{"formula": "ZnIBr3", "sg": "Fddd", "xc": "G0W0 from r2SCAN", "computed smallest vertical QP gap minus fundamental QP gap (G₀W₀ without e–h interaction) [eV]": 0.00}